Simulation summary

| compound | space group | functional | result |
|---|---|---|---|
| Cu2Mg4Zn | No. 166 | PET-OMAD-S (machine-learned potential) | energy of formation -0.03 eV per atom |
| AsCaMgSbSr | No. 36 | r²SCAN | hole mass (harmonic mean over directions) 0.725 m_e |